First-principles data

When germanium (space group Fd-3m) substitutionally doped with aluminum to 8.1×10²⁰ atoms/cm³ (1.85 atomic percent) (neutral dopants in a periodic supercell, undoped r2SCAN lattice parameters, without SOC, CBM taken at L) is calculated with DFT-r2SCAN (remark: the same calculation in HSE06 missed its lab check), the blue shift of the absorption edge of the undoped host at the same hole concentration in jellium is 0.685 eV, the optical effective mass for the same hole doping modelled by a uniform neutralising background instead of dopants is 0.294 m0 and the unscreened ħω_p (undoped host, same hole concentration in jellium) is 1.95 eV.

We ran DFT-r2SCAN on vacancy-trapped oxygen in Ir (Fm-3m) (O coordinated by 3 Ir) (remark: rough, from a coarse k-mesh) and found that its relaxation volume ΔV_rel is 0.5 Å³.